Computed values

According to DFT (PBEsol), Zr4Ta2C5 in C2/m has a net magnetic moment of 0.00 μB/atom. According to hybrid DFT (HSE06), BaTi2O5 in C2 has a net magnetic moment of 0.00 μB/atom. At the r2SCAN0 level, Y16Al15RuO48 in P-1 (remark: the magnetic order is undecided) shows a net magnetic moment of 0.01 μB/atom. At the DFT (r2SCAN) level, SrPd3Bi2 in C2/m shows a net magnetic moment of 0.00 μB/atom. At the DFT (PBEsol) level, delta-HfN shows a net magnetic moment of 0.00 μB/atom. According to r2SCANh, RbBiTe2 in R-3m has a net magnetic moment of 0.00 μB/atom. At the DFT (r2SCAN) level, V4SiC2 in Cmcm shows a net magnetic moment of 0.00 μB/atom. At the DFT (r2SCAN) level, Li10Zn4O9 in P4_2/nmc shows a net magnetic moment of 0.00 μB/atom. At the r2SCAN+U level, CoTcSb2O6 in C2/c shows a net magnetic moment of 0.00 μB/atom. At the DFT (r2SCAN) level, Pb3ZnNb2O9 in Cm shows a net magnetic moment of 0.00 μB/atom. At the r2SCANh level, Mg8InAl15Ge8N32 in I-4 shows a net magnetic moment of 0.00 μB/atom. At the HSEsol level, Hg3In2Se6 in C2 shows a net magnetic moment of 0.00 μB/atom. According to DFT (r2SCAN), Sc2AgZn16 in R3m has a net magnetic moment of 0.00 μB/atom. At the r2SCAN+U level, LaY7Ni4F32 in Cm (remark: the magnetic order is undecided) shows a net magnetic moment of 0.00 μB/atom. At the r2SCAN+rVV10 level, RhGa15Bi8P8 in C2 shows a net magnetic moment of 0.00 μB/atom. At the DFT (r2SCAN) level, LiMgN in Pnma shows a net magnetic moment of 0.00 μB/atom. According to r2SCAN+rVV10, Ba4Ga4SnSe12 in P-42_1c has a net magnetic moment of 0.00 μB/atom. At the HSEsol level, VBe8Sn3Si4P16 in I-4 shows a net magnetic moment of 0.00 μB/atom. At the r2SCAN+rVV10 level, ZrCu2Zn in Fm-3m shows a net magnetic moment of 0.00 μB/atom. According to DFT (r2SCAN), Ba8Sr2AgAu3O16 in P-4m2 has a net magnetic moment of 0.00 μB/atom. At the DFT (r2SCAN) level, Mn2Fe7 in P-3m1 shows a net magnetic moment of 2.91 μB/atom. At the r2SCAN+rVV10 level, SiO2 in I-42d shows a net magnetic moment of 0.00 μB/atom. According to DFT (PBEsol), Ti2ZnB2 in Cmmm has a net magnetic moment of 0.00 μB/atom. At the HSE06+D3 level, GaS in R-3m shows a net magnetic moment of 0.00 μB/atom.